Q: What does r2SCAN give for the (11-20) facet of Y3AuZn2 in P-3m1 (t_film = 5.0 Å)?
A: The electronic density of states near the Fermi level (within about 0.2 eV) is 1.054 states/eV per atom.

Task: estimate the MGGAC result for a (0001) surface slab of Ni2Sn3 (thickness of about 12 Å, with substitution of the outermost Sn by In) (remark: doubtful).
Answer: electronic density of states near the Fermi level (within about 0.2 eV) 0.416 states/eV per atom

Q: What does GAM give for CaVGe3 in P63/mmc?
A: The electronic density of states near the Fermi level (within about 0.2 eV) is 0.437 states/eV per atom.

Q: What does r2SCAN give for the (100) facet of YNiZnSi2 in I-4m2 (t_film = 3.9 Å)?
A: The electronic density of states near the Fermi level (within about 0.2 eV) is 0.335 states/eV per atom.

Task: estimate the r2SCAN result for the (100) facet of CaCoMnGe2 in I-4m2 (t_film = 3.9 Å).
Answer: electronic density of states near the Fermi level (within about 0.2 eV) 0.534 states/eV per atom, spin polarization near EF -6.69 % and maximum local spin moment 3.704 μB

Q: What does HISS give for a (001) surface slab of MgTaGe (thickness: approx. 14 Å, indexing: ordered cell)?
A: The electronic density of states near the Fermi level (within about 0.2 eV) is 0.418 states/eV per atom.

Task: estimate the r²SCAN+rVV10 result for the (010) surface of Ti2CoNiSi2 in Pmc21 (6.9 Å film).
Answer: electronic density of states near the Fermi level (within about 0.2 eV) 0.826 states/eV per atom

Q: What does PBEsol give for the (101) facet of PdAuAl4 in P4/mmm (t_film = 10.3 Å)?
A: The electronic density of states near the Fermi level (within about 0.2 eV) is 0.391 states/eV per atom.

Q: What does HSEsol give for the (100) surface of BaAu2InSn in I-4m2 (6.9 Å film) (remark: doubtful)?
A: The electronic density of states near the Fermi level (within about 0.2 eV) is 0.423 states/eV per atom.

Task: estimate the HSE03 result for a (10-10) surface slab of Ta2Fe3Co (slab thickness of about 12 Å, indexed in the ordered cell, Fe atoms nearest the surface replaced with Mo).
Answer: electronic density of states near the Fermi level (within about 0.2 eV) 0.633 states/eV per atom, spin polarization near EF 19.36 % and maximum local spin moment 3.080 μB

Q: What does HSE06 give for NbRu5Si4 in P4/mmm (remark: doubtful)?
A: The electronic density of states near the Fermi level (within about 0.2 eV) is 0.268 states/eV per atom.

Q: What does r2SCAN give for ScPd2In2 in P-3m1?
A: The electronic density of states near the Fermi level (within about 0.2 eV) is 0.339 states/eV per atom.

Task: estimate the HSE06 result for the (100) facet of ZrIn2Ga in I4/mmm (t_film = 4.1 Å) (remark: doubtful).
Answer: electronic density of states near the Fermi level (within about 0.2 eV) 0.702 states/eV per atom

Task: estimate the HISS result for CaLa4Ag5 in P4/mmm.
Answer: electronic density of states near the Fermi level (within about 0.2 eV) 0.628 states/eV per atom

Q: What does PBEsol give for MnRu5Ga4 in P4/mmm?
A: The electronic density of states near the Fermi level (within about 0.2 eV) is 0.726 states/eV per atom, the spin polarization near EF is 15.85 %, the VRH shear modulus G is 111.0 GPa, the Young's modulus (Voigt–Reuss–Hill average) is 287.5 GPa, the elastic stiffness constant C11 is 343.2 GPa and the elastic stiffness constant C12 is 180.4 GPa.

Task: estimate the rVV10 result for a 2D slab of NbWSSe3 in Pmn2_1 (1 monolayer).
Answer: electronic density of states near the Fermi level (within about 0.2 eV) 0.493 states/eV per atom